DFT results

Ta₂NbCN₂ (Amm2, no. 38), (010) surface plane, d_slab = 4.6 Å by r2SCAN meta-GGA -> γ_surf 3.5 J/m^2
rock-salt zinc oxide, neutral O vacancy (V(O)), 32-atom simulation cell, Zn-rich chemical potentials by PET-OMat-S (machine-learned potential) -> energy of formation 1.4 eV